PET-MAD-S 1.6+D3(BJ) (machine-learned potential) run on C26H12F6P2S4 (space group P-1) finished: lowest q = 0 optical phonon frequency ν_opt (minus sign if imaginary) = 18.31 cm^-1
r²SCAN run on SSeW, free-standing 2D crystal (remark: doubtful) finished: E_vac − E_VBM = 6.0 eV